First-principles data

Fe₅Si [P3̄m1, No. 164], (101̄4) facet by DFT (r2SCAN) => γ_surf 2.5 J/m²
TaFeP [Pnma, No. 62], (013) facet, without spin polarization by DFT (r2SCAN) => γ_surf 2.6 J/m²